## CuSnO2 (space group P4mm, #99), +1% equibiaxial strain in (001), other strain components zero
optB88-vdW results
average DOS within approximately ±0.2 eV of the Fermi level: 0.354 states/eV per atom
mean magnitude of the group velocity on the Fermi surface: 3.733 10⁵ m/s

## SnSi3O8 (space group P2/m, #10), +1.6% equibiaxial strain in (001), other strain components zero
MACE-MPA-0 (machine-learned potential) results
ΔE vs. the undeformed cell: 8.575 meV atom⁻¹
⟨σ∥⟩ (tension positive): 9.095 GPa

## Sr3Hf2RuO9 (space group P4/mmm, #123), with the lattice vectors of Sr3Ti2RuO9
r²SCAN results
average DOS within approximately ±0.4 eV of the Fermi level: 0.115 states/eV per atom
DOS spin polarization near EF: -72.76 %
largest atomic spin magnetic moment: 1.077 μ_B

## Ge5SiN8 (space group R-3m)
MACE-MPA-0+D3(BJ) (machine-learned potential) results
elastic tensor component C44: 155.0 GPa
Voigt-Reuss-Hill Poisson ratio ν_VRH: 0.189
empirically estimated Vickers hardness: 25.89 GPa
polycrystalline longitudinal sound velocity: 8.512 km s⁻¹
polycrystalline transverse sound velocity: 5.272 km s⁻¹
Debye temperature from elastic constants: 812.2 K

## Fe7Ni (space group Im-3m, #229), -0.8% (111) biaxial strain
GGA-PBE results
average DOS within approximately ±0.2 eV of the Fermi level: 0.999 states/eV per atom
DOS spin polarization near EF: -19.29 %
largest atomic spin magnetic moment: 2.544 μ_B
ΔE vs. the undeformed cell: 1.710 meV atom⁻¹
⟨σ∥⟩ (tension positive): -2.747 GPa

## rhombohedral Th2Co17, uniaxial strain ε = +3% along [11-20]
DFT-LDA results
average DOS within approximately ±0.4 eV of the Fermi level: 1.386 states/eV per atom
DOS spin polarization near EF: -49.16 %
largest atomic spin magnetic moment: 1.486 μ_B

## W2MoHfSi5 (space group Cm, #8)
GGA-PBEsol results
formation energy: -0.3 eV per atom

## Li2BiSbS6 (space group R-3, #148)
PET-OMat-S (machine-learned potential) results
K0: 22 GPa

## TiSiC2 (space group R3m), +0.8% uniaxial strain along [0001]
GGA-PBEsol results
volume: 12 Å^3/atom

## Hf2Ta2NbC5 (space group R-3m), +1% biaxial strain in the (0001) plane
GGA-PBEsol results
strain along the (0001) plane normal: -0.642 %

## Ta3VSe10 (space group Cm, #8), +2% (001) biaxial strain
MACE-MPA-0 (machine-learned potential) results
remark: doubtful: it relaxed to a cell whose proportions differ from the given one's by over 8%
volume: 31 Å^3/atom

## TaWS8 (space group P422, #89)
GGA-PBE results
remark: without LO-TO splitting
highest phonon wavenumber at q = 0 (without LO–TO splitting): 340 cm-1

## TaNb3P4 (space group Imm2, #44)
MACE-MPA-0 (machine-learned potential) results
formation energy: -1.0 eV per atom

## Re3MoTe8 (space group P-6m2, #187)
optB88-vdW results
formation energy: 0.1 eV per atom

## KCr3F10 (space group Fdd2, #43)
PBE+U results
largest atomic spin magnetic moment: 2.900 μ_B

## Al (space group Fm-3m)
DFT-LDA results
elastic tensor component C44: 38.80 GPa
measured: C44 = 28.5 GPa (fcc)

## ZnCdW2O8 (space group P2, #3), uniaxial strain ε = -0.8% along [100]
r²SCAN results
volume: 12 Å^3/atom

## Mo4S5Se3 (space group Pm, #6), -0.8% (001) biaxial strain
PBE+D3(BJ) results
directionally averaged hole effective mass (harmonic mean): 0.847 m₀
ΔE vs. the undeformed cell: 2.057 meV atom⁻¹
⟨σ∥⟩ (tension positive): -2.101 GPa

## Sc2AlN3 (space group C2/m, #12)
GLLB-SC results
directionally averaged hole effective mass (harmonic mean): 0.452 m₀

## ZrPtS2Se2, two-dimensional crystal, +0.75% in-plane uniaxial strain perpendicular to the shortest lattice vector
HSE06@PBE results
remark: doubtful
electron affinity χ: 4.6 eV

## Li2SrNb2S7 (space group I4/mmm)
MACE-MPA-0 (machine-learned potential) results
remark: without LO-TO splitting
highest phonon wavenumber at q = 0 (without LO–TO splitting): 411 cm-1

## SrCaTiSnO6 (space group I-4), -1% biaxial strain in the (100) plane
DFT-LDA results
remark: doubtful
directionally averaged hole effective mass (harmonic mean): 2.063 m₀

## IrCuAl3 (space group P3m1, #156), -3.6% equibiaxial strain in (10-10), other strain components zero
GGA-PBE results
average DOS within approximately ±0.2 eV of the Fermi level: 0.200 states/eV per atom
ΔE vs. the undeformed cell: 46.68 meV atom⁻¹
⟨σ∥⟩ (tension positive): -14.25 GPa

## MoReTe4 (space group P-6m2)
r²SCAN results
magnetization M: 0.2 Bohr magnetons per atom